DFT results

We ran r2SCAN+rVV10 on SrEuAg2Sb2 [P-3m1] and found that its electrons per atom (filled shells, Eu 5d) is 1.6, its electrons per atom (filled shells, Eu 4f) is 6.9, its band centre from the Fermi level (filled shells, Eu 4f) is -0.35 eV, its electrons per atom (filled shells, Ag 4d) is 9.8, its band centre from the Fermi level (filled shells, Ag 4d) is -5.60 eV and its electrons per atom (filled shells, Sb 5s) is 1.6.
We ran DFT-r2SCAN on BaAu2Zn3 [P6/mmm] and found that its electrons per atom (filled shells, Ba 5p) is 6.0, its band centre from the Fermi level (filled shells, Ba 5p) is -13.70 eV, its electrons per atom (filled shells, Au 5d) is 9.8, its band centre from the Fermi level (filled shells, Au 5d) is -4.87 eV, its electrons per atom (filled shells, Zn 3d) is 10 and its band centre from the Fermi level (filled shells, Zn 3d) is -7.60 eV.
When PdRhAs [F-43m] is calculated with DFT-r2SCAN, the electrons per atom (filled shells, Rh 4d) is 8.3, the band centre from the Fermi level (filled shells, Rh 4d) is -2.95 eV, the electrons per atom (filled shells, Pd 4d) is 9.1, the band centre from the Fermi level (filled shells, Pd 4d) is -3.99 eV, the electrons per atom (filled shells, As 4s) is 1.6 and the band centre from the Fermi level (filled shells, As 4s) is -12.93 eV.
We ran r2SCAN+U on V2P3O12 [P2_1/c] and found that its electrons per atom (filled shells, V 3d) is 2.8, its band centre from the valence band top (filled shells, V 3d) is -4.69 eV, its electrons per atom (filled shells, P 3p) is 1.0, its band centre from the valence band top (filled shells, P 3p) is -6.29 eV, its electrons per atom (filled shells, O 2p) is 4.9 and its band centre from the valence band top (filled shells, O 2p) is -4.07 eV.
We ran DFT-r2SCAN on CaMgZn10 [Pmmm] and found that its electrons per atom (filled shells, Zn 3d) is 10 and its band centre from the Fermi level (filled shells, Zn 3d) is -7.85 eV.
We ran DFT-r2SCAN on CoMo5Ta6 [Immm] and found that its electrons per atom (filled shells, Ta 5d) is 3.9, its band centre from the Fermi level (filled shells, Ta 5d) is -2.28 eV, its electrons per atom (filled shells, Mo 4d) is 5.4, its band centre from the Fermi level (filled shells, Mo 4d) is -2.14 eV, its electrons per atom (filled shells, Co 3d) is 7.7 and its band centre from the Fermi level (filled shells, Co 3d) is -2.30 eV.
We ran DFT-r2SCAN on ZnNi5Fe6 [Cmmm] and found that its electrons per atom (filled shells, Fe 3d) is 6.7, its band centre from the Fermi level (filled shells, Fe 3d) is -2.97 eV, its electrons per atom (filled shells, Ni 3d) is 8.8, its band centre from the Fermi level (filled shells, Ni 3d) is -2.40 eV, its electrons per atom (filled shells, Zn 3d) is 9.9 and its band centre from the Fermi level (filled shells, Zn 3d) is -7.68 eV.
We ran DFT-r2SCAN on V2ErK3O8 [P-3m1] and found that its electrons per atom (filled shells, K 3p) is 6.0, its band centre from the valence band top (filled shells, K 3p) is -11.38 eV, its electrons per atom (filled shells, Er 5d) is 1.2, its band centre from the valence band top (filled shells, Er 5d) is -2.56 eV, its electrons per atom (filled shells, V 3d) is 3.0 and its band centre from the valence band top (filled shells, V 3d) is -2.77 eV.
We ran DFT-r2SCAN on Li2PaTiSe4 [P2/m] and found that its electrons per atom (filled shells, Pa 6d) is 2.7, its electrons per atom (filled shells, Pa 5f) is 1.8, its band centre from the Fermi level (filled shells, Pa 5f) is -1.54 eV, its electrons per atom (filled shells, Ti 3d) is 2.7, its band centre from the Fermi level (filled shells, Ti 3d) is -1.94 eV and its electrons per atom (filled shells, Se 4p) is 4.7.
When CoLaCa2Ba [P4/mmm] is calculated with DFT-r2SCAN, the electrons per atom (filled shells, Ba 5p) is 6.0, the band centre from the Fermi level (filled shells, Ba 5p) is -14.46 eV, the electrons per atom (filled shells, La 5d) is 2.8, the band centre from the Fermi level (filled shells, La 5d) is -1.12 eV, the electrons per atom (filled shells, La 4f) is 0.2 and the band centre from the Fermi level (filled shells, La 4f) is -0.88 eV.
When ScAg2In4 [P4/mmm] is calculated with DFT-r2SCAN, the electrons per atom (filled shells, Sc 3d) is 2.1, the band centre from the Fermi level (filled shells, Sc 3d) is -1.65 eV, the electrons per atom (filled shells, Ag 4d) is 9.7, the band centre from the Fermi level (filled shells, Ag 4d) is -5.43 eV, the electrons per atom (filled shells, In 5s) is 1.2 and the band centre from the Fermi level (filled shells, In 5s) is -5.71 eV.
We ran DFT-r2SCAN on Ga4Ru5Ta [P4/mmm] and found that its electrons per atom (filled shells, Ga 4p) is 2.0 and its band centre from the Fermi level (filled shells, Ga 4p) is -3.98 eV.
When CsMo2O13P3 [P2/c] is calculated with r2SCAN+U, the electrons per atom (filled shells, Cs 5p) is 6.0, the band centre from the valence band top (filled shells, Cs 5p) is -7.01 eV, the electrons per atom (filled shells, Mo 4d) is 3.5, the band centre from the valence band top (filled shells, Mo 4d) is -4.56 eV, the electrons per atom (filled shells, P 3p) is 1.1 and the band centre from the valence band top (filled shells, P 3p) is -6.31 eV.
We ran DFT-r2SCAN on Ca2Pt4Si3As [P-4m2] and found that its electrons per atom (filled shells, Pt 5d) is 9.0, its band centre from the Fermi level (filled shells, Pt 5d) is -4.30 eV, its electrons per atom (filled shells, Si 3p) is 3.0, its band centre from the Fermi level (filled shells, Si 3p) is -4.13 eV, its electrons per atom (filled shells, As 4s) is 1.7 and its band centre from the Fermi level (filled shells, As 4s) is -11.97 eV.
We ran DFT-r2SCAN on GaIn4Mg [C2/m] and found that its electrons per atom (filled shells, Ga 4p) is 1.9 and its band centre from the Fermi level (filled shells, Ga 4p) is -3.37 eV.
When Ti12Sb3Te [Pmmm] is calculated with DFT-r2SCAN, the electrons per atom (filled shells, Ti 3d) is 3.1, the band centre from the Fermi level (filled shells, Ti 3d) is -1.32 eV, the electrons per atom (filled shells, Sb 5s) is 1.5, the band centre from the Fermi level (filled shells, Sb 5s) is -10.68 eV, the electrons per atom (filled shells, Sb 5p) is 3.8 and the band centre from the Fermi level (filled shells, Sb 5p) is -4.12 eV.
When BaCoGa4 [Pmma] is calculated with DFT-r2SCAN, the electrons per atom (filled shells, Ba 5p) is 5.9, the band centre from the Fermi level (filled shells, Ba 5p) is -13.62 eV, the electrons per atom (filled shells, Co 3d) is 8.0, the band centre from the Fermi level (filled shells, Co 3d) is -1.60 eV, the electrons per atom (filled shells, Ga 4s) is 1.2 and the band centre from the Fermi level (filled shells, Ga 4s) is -5.98 eV.
We ran DFT-r2SCAN on Ru3Ba6O12Cl2 [P-3m1] and found that its electrons per atom (filled shells, Cl 3p) is 5.8 and its band centre from the valence band top (filled shells, Cl 3p) is -3.65 eV.
When MnPuO6H2 [Cm] is calculated with r2SCAN+U, the electrons per atom (filled shells, O 2p) is 4.6, the band centre from the valence band top (filled shells, O 2p) is -2.95 eV, the electrons per atom (filled shells, H 1s) is 0.3 and the band centre from the valence band top (filled shells, H 1s) is -6.15 eV.
When Ni4Ag3YO12 [Im-3] is calculated with r2SCAN+U, the electrons per atom (filled shells, Ag 4d) is 9.1, the band centre from the Fermi level (filled shells, Ag 4d) is -4.25 eV, the electrons per atom (filled shells, Y 4d) is 1.1, the band centre from the Fermi level (filled shells, Y 4d) is -3.38 eV, the electrons per atom (filled shells, Ni 3d) is 8.0 and the band centre from the Fermi level (filled shells, Ni 3d) is -3.72 eV.
When FeCo3Li3O8 [C2/m] is calculated with r2SCAN+U, the electrons per atom (filled shells, Co 3d) is 7.2, the band centre from the valence band top (filled shells, Co 3d) is -2.07 eV, the electrons per atom (filled shells, Fe 3d) is 5.9, the band centre from the valence band top (filled shells, Fe 3d) is -4.30 eV, the electrons per atom (filled shells, O 2p) is 5.0 and the band centre from the valence band top (filled shells, O 2p) is -3.45 eV.
We ran DFT-r2SCAN on Ga2Cu2Sc [P4/nmm] and found that its electrons per atom (filled shells, Sc 3d) is 1.8, its band centre from the Fermi level (filled shells, Sc 3d) is -1.74 eV, its electrons per atom (filled shells, Cu 3d) is 9.7, its band centre from the Fermi level (filled shells, Cu 3d) is -3.52 eV, its electrons per atom (filled shells, Ga 4s) is 1.2 and its band centre from the Fermi level (filled shells, Ga 4s) is -6.81 eV.
When GaZr4C2 [Cmcm] is calculated with DFT-r2SCAN, the electrons per atom (filled shells, Zr 4d) is 2.9, the band centre from the Fermi level (filled shells, Zr 4d) is -2.23 eV, the electrons per atom (filled shells, Ga 4s) is 1.2, the band centre from the Fermi level (filled shells, Ga 4s) is -6.53 eV, the electrons per atom (filled shells, Ga 4p) is 2.5 and the band centre from the Fermi level (filled shells, Ga 4p) is -1.90 eV.
We ran r2SCAN+rVV10 on In2BaAs2 [P2_1/m] and found that its electrons per atom (filled shells, Ba 5p) is 6.0, its band centre from the valence band top (filled shells, Ba 5p) is -13.89 eV, its electrons per atom (filled shells, In 5s) is 1.1, its band centre from the valence band top (filled shells, In 5s) is -5.78 eV, its electrons per atom (filled shells, In 5p) is 1.8 and its electrons per atom (filled shells, As 4s) is 1.6.
When C32H32N2O2 [P-1] is calculated with r2SCAN+rVV10, the electrons per atom (filled shells, C 2p) is 2.8, the band centre from the valence band top (filled shells, C 2p) is -5.43 eV, the electrons per atom (filled shells, H 1s) is 0.7, the band centre from the valence band top (filled shells, H 1s) is -5.91 eV, the electrons per atom (filled shells, O 2p) is 4.2 and the band centre from the valence band top (filled shells, O 2p) is -5.32 eV.
We ran DFT-r2SCAN on TiHfSbAs [P-3m1] and found that its electrons per atom (filled shells, Sb 5p) is 3.7, its band centre from the Fermi level (filled shells, Sb 5p) is -3.22 eV, its electrons per atom (filled shells, As 4s) is 1.5, its band centre from the Fermi level (filled shells, As 4s) is -12.17 eV, its electrons per atom (filled shells, As 4p) is 3.8 and its band centre from the Fermi level (filled shells, As 4p) is -4.21 eV.
We ran r2SCAN+U on CaLaMnCrO6 [Pc] and found that its electrons per atom (filled shells, Cr 3d) is 4.1, its band centre from the valence band top (filled shells, Cr 3d) is -2.53 eV, its electrons per atom (filled shells, O 2p) is 5.0 and its band centre from the valence band top (filled shells, O 2p) is -3.18 eV.
When C8H4IMnO3 [P2_12_12_1] is calculated with r2SCAN+rVV10, the electrons per atom (filled shells, Mn 3d) is 5.9, the band centre from the valence band top (filled shells, Mn 3d) is -1.39 eV, the electrons per atom (filled shells, H 1s) is 0.7, the band centre from the valence band top (filled shells, H 1s) is -6.43 eV, the electrons per atom (filled shells, C 2p) is 2.6 and the band centre from the valence band top (filled shells, C 2p) is -5.01 eV.
We ran DFT-r2SCAN on Ca3Zn4Ga2 [C2/m] and found that its electrons per atom (filled shells, Zn 3d) is 10, its band centre from the Fermi level (filled shells, Zn 3d) is -7.29 eV, its electrons per atom (filled shells, Ga 4s) is 1.6, its band centre from the Fermi level (filled shells, Ga 4s) is -6.10 eV, its electrons per atom (filled shells, Ga 4p) is 3.6 and its band centre from the Fermi level (filled shells, Ga 4p) is -1.77 eV.
When Ni4RbAs3 [P4/mmm] is calculated with DFT-r2SCAN, the electrons per atom (filled shells, As 4p) is 3.9 and the band centre from the Fermi level (filled shells, As 4p) is -3.94 eV.
When La5Ge3Se [P6_3/mcm] is calculated with DFT-r2SCAN, the electrons per atom (filled shells, Ge 4p) is 3.0, the band centre from the Fermi level (filled shells, Ge 4p) is -1.50 eV, the electrons per atom (filled shells, Se 4p) is 4.3 and the band centre from the Fermi level (filled shells, Se 4p) is -4.06 eV.
When LaPd2Au3 [Imm2] is calculated with DFT-r2SCAN, the electrons per atom (filled shells, Au 5d) is 9.7 and the band centre from the Fermi level (filled shells, Au 5d) is -4.56 eV.